Calculated properties

## OH-terminated α-cristobalite SiO2(101) bearing 4.9 single Si–OH groups per square nanometer, O atom (in C3H9O3Si; bonded to C and Si; accepting an H bond from O; one of 3 alike) of the adsorbed product of the step O-H* + SiPh(OMe)3 → O-Si(OMe)3* + C6H6, 0.61 nm⁻² coverage
r2SCAN ΔSCF on r2SCAN+rVV10 geometries results
remark: its lab check passed, but had no case like this; the product may have lower forms
core-level O 1s binding energy (from the vacuum level of the adsorbate-free surface, calibrated to one measured line): 538.52 eV
core-level O 1s binding-energy shift (relative to the substrate's own line): 0.55 eV
initial-state part of the O 1s shift (relative to the substrate's own line): 0.40 eV
final-state (screening) part of the O 1s shift (relative to the substrate's own line): 0.15 eV